Computed values

GGA-PBEsol gives URhAl (P-62m, #189) a density of states within about 0.2 eV of the Fermi energy of 1.689 states/eV per atom, a DOS spin polarization near EF of 50.12 % and a largest atomic spin magnetic moment of 1.554 Bohr magnetons. In experiments on URhAl (P-62m), the ordered moment is 0.94 μB (ZrNiAl type, for U, polarized neutron diffraction).
HSE06+D3(BJ) predicts that NbSnS2Se2 (C2/m, #12) (+3% shear strain between [010] and [001]) has a density of states within about 0.2 eV of the Fermi energy of 0.320 states/eV per atom, an energy relative to the unstrained structure of 2.778 meV per atom and a τ of 1.360 GPa.